First-principles data

Q: What does mTASK give for a (001)-oriented surface of rock-salt KBr (Fm-3m, #225) (slab thickness = 13.1 Å)?
A: The IP is 6.34 eV.
When KBr (Fm-3m) is measured, the ionisation energy is 8.37 eV (photoelectric threshold).

Task: estimate the HSEsol+SOC result for a (001)-oriented surface of LaAsP (P2_1/c, #14) (slab thickness = 10.1 Å).
Answer: IP 3.60 eV

Task: estimate the HSE result for the (11-20) surface of GaBNP (P3m1) (6.4 Å film).
Answer: IP 5.78 eV

Q: What does GGA-PBEsol give for a (101)-oriented surface of Ga2Sr3O6 (I4/mmm, #139) (slab thickness = 7.6 Å)?
A: The IP is 4.97 eV.

Q: What does SOGGA give for a (100)-oriented surface of InCuS2 (Pnma, #62) (slab thickness = 6.4 Å)?
A: The IP is 5.66 eV.
Measurements on InCuS2 (I-42d) find an ionisation energy of 5.05 eV.

Task: estimate the HSE result for the (10-10) surface of BaRuV2O8 (P-3m1) (4.8 Å film).
Answer: IP 6.04 eV

Q: What does HISS give for a (11-20)-oriented surface of AlGa4N2As3 (R3m, #160) (slab thickness = 7.3 Å)?
A: The IP is 5.68 eV.

Task: estimate the HSE result for a (001)-oriented surface of V2SrO6 (C2/c, #15) (slab thickness = 11.2 Å).
Answer: IP 7.72 eV

Task: estimate the GGA-PBEsol result for an atomically thin sheet of Bi2NiF8.
Answer: IP 6.96 eV

Q: What does LDA give for a (100)-oriented surface of HgSnS2 (P-1, #2) (slab thickness = 7.5 Å) (remark: doubtful: this method may have relaxed the cell to another structure than the given one)?
A: The IP is 5.36 eV.

Task: estimate the HSE06+D3(BJ) result for an atomically thin sheet of Sn4HfS9Se (Cm, #8) (thickness of 2 layers).
Answer: IP 6.83 eV

Task: estimate the AM05 result for a (11-20)-oriented surface of Ag2CaLi2P2 (R-3m, #166) (slab thickness = 10.6 Å).
Answer: IP 3.97 eV

Q: What does r²SCAN give for a (100)-oriented surface of Zn3BeSe4 (I-42m, #121) (slab thickness = 5.5 Å)?
A: The IP is 6.01 eV.

Task: estimate the r²SCAN result for a (010)-oriented surface of K2RbI3 (Immm, #71) (slab thickness = 10.7 Å).
Answer: IP 5.89 eV

Q: What does WC give for a neutral Te-on-Pt antisite defect in a sheet of PtTeCl2 (supercell of 32 atoms)?
A: The IP is 6.59 eV.

Task: estimate the r²SCAN result for a (001)-oriented surface of YSeO3F (P2_1/c, #14) (slab thickness = 3.5 Å).
Answer: IP 7.75 eV